First-principles data

Calculations on a free-standing (100) film of 8 cation layers cut from tetragonal (P42/nmc) Hf0.5Zr0.5O2 (indexed on a 3.6 × 3.6 × 5.2 Å cell, Hf and Zr in alternate planes, with 5 H2O taken up on each face per 37 Å² cell) with PBEsol on r²SCAN+rVV10 geometries (remark: not checked against measurements) yield a ΔE vs. bulk m-phase (P21/c) and free H2O at 0 K of -151.7 meV per cation and a parent-crystal ΔE vs. bulk monoclinic (P21/c) of 106.7 meV per cation.
With r²SCAN+rVV10, we obtain for an isolated slab with 5 metal-atom layers built from bulk P21/c HfO2 in the (111) orientation (double-sided H2O adsorption, 5 per side per 49 Å² cell) (remark: not checked against measurements) a ΔE vs. bulk m-phase (P21/c) and free H2O at 0 K of -132.3 meV per cation.
With PBEsol on r²SCAN+rVV10 geometries, we obtain for an antipolar Pbca ZrO2 (211) slab in vacuum (5 cation layers) (indexed with a = 10.1 Å, b = 5.3 Å, c = 5.1 Å, coverage of 4 H2O per 91 Å² on each surface) (remark: not checked against measurements) a ΔE vs. bulk m-phase (P21/c) and free H2O at 0 K of 116.6 meV per cation and a parent-crystal ΔE vs. bulk monoclinic (P21/c) of 41.0 meV per cation.